First-principles data

With r2SCAN on r2SCAN+rVV10 geometries, we obtain for a surface Ru atom (bonded to 9 Ru, and to Cl and Mo of the adsorbate; 0.1 Å above the adsorbate-free surface's top heavy atom) beside reacted MoOCl4 (split into ClMoO (on Ru) and 3 × Cl (on Ru)) on pristine ruthenium (0001) substrate (adsorbate coverage of 0.99 per nm²) (remark: other products may be lower) a Bader effective charge of ruthenium in the ground state of -0.02 e and a Q_Bader of Ru (final state, incl. core-hole charge) of -0.30 e.